DFT results

Calculations on CB electrons in gamma-TaON with r2SCAN+SOC yield a (S²σ/τ)_max at T = 300 K of 13 ×10¹⁰ W/(m K² s), a (S²σ/τ)_max at T = 600 K of 30 ×10¹⁰ W/(m K² s) and a (S²σ/τ)_max at T = 900 K of 46 ×10¹⁰ W/(m K² s).

Calculations on holes in Hf7ZrO16 (P-1) with HSE06 yield a thermopower at 300 K for a doping level of 1e+18 cm⁻³ of 673 μV K⁻¹, a thermopower at 300 K for a doping level of 1e+19 cm⁻³ of 475 μV K⁻¹, a thermopower at 300 K for a doping level of 1e+20 cm⁻³ of 281 μV K⁻¹ and a thermopower at 300 K for a doping level of 1e+21 cm⁻³ of 96 μV K⁻¹.

With r2SCAN+rVV10, we obtain for SnPtS₄ (P2/m, monoclinic) a one-dimensional r.m.s. amplitude of vibration of platinum atoms at 298 K of 0.074 angstrom, a one-dimensional r.m.s. amplitude of vibration of tin atoms at 298 K of 0.092 angstrom and a one-dimensional r.m.s. amplitude of vibration of sulfur atoms at 298 K of 0.089 angstrom.

With r²SCAN, we obtain for Nb₂Ba₅O₁₀ (Cmc2₁, orthorhombic) (remark: has imaginary modes) a frequency of the most unstable phonon mode of -77 cm-1 and a high-frequency edge of the phonon DOS of 790 cm-1.